Compound & Symmetry & System & Functional & Remark & Result \\
\hline
Zn₂Mn₃O₈ & P6₃mc & - & r2SCAN+U and HSE06 & - & max. longitudinal piezo coefficient e 0.15 C m⁻²; maximum longitudinal piezoelectric strain constant 0.3 pC/N; maximum piezoelectric strain constant in shear 0.4 pC/N; hydrostatic charge coefficient d_h (absolute value) 1.2 pC/N; maximum g_33 over all directions 2.8 mV m/N; highest thickness coupling coefficient k_t² 0.1 % \\
ScSe₂ & C2/m & - & r2SCAN & - & energy above the convex hull 58 meV atom⁻¹; atomisation energy per atom 4.61 eV atom⁻¹; theoretical density 4.59 g/cc \\
TlTmSe₂ & R3̄m & at 300 K & r2SCAN+rVV10 & - & 100 × F_cubic/F_harmonic at classical thermal displacements 21; percentage share of four-phonon interactions in the scattering of heat-conducting phonons 21; percentage of lattice thermal conductivity from wave-like tunnelling 4 \\
zircon-type LuVO₄ & - & - & r2SCAN & - & CBM shift per unit temperature at 300 K excluding lattice expansion -0.21 meV/K; zero-point shift ΔE_CBM excluding lattice expansion -184 meV; fixed-lattice ΔE_CBM(300 K) -218 meV \\
SnB₂O₃F₂ & P31m & - & r2SCAN & - & max. longitudinal piezo coefficient e 1.33 C m⁻²; maximum longitudinal piezoelectric strain constant 23.0 pC/N; maximum piezoelectric strain constant in shear 22.4 pC/N; hydrostatic charge coefficient d_h (absolute value) 25.9 pC/N; maximum g_33 over all directions 220 mV m/N; highest thickness coupling coefficient k_t² 29.9 % \\
SrAu₂(SO₄)₄ & C2/c & - & r2SCAN & without LO-TO splitting & ω_max(Γ) 1374 cm^-1 \\
wurtzite-derived MgGeN₂ & - & - & r2SCAN & - & dominant Raman mode frequency 596 cm^-1; area % of the strongest Raman peak 52; Raman efficiency of the strongest peak 170 ×10⁻⁹ per cm per sr; total Raman scattering efficiency 320 ×10⁻⁹ per cm per sr; isotropic average of the electronic dielectric tensor 4.64 \\
HfTi₂S₆ & P3̄1m & - & HSE06 & - & optical permittivity ε_opt 9.74; n 3.12; birefringence 1.041; reflectivity below the band gap 0.265; electronic polarizability α_e 32.5 Å³ per formula unit \\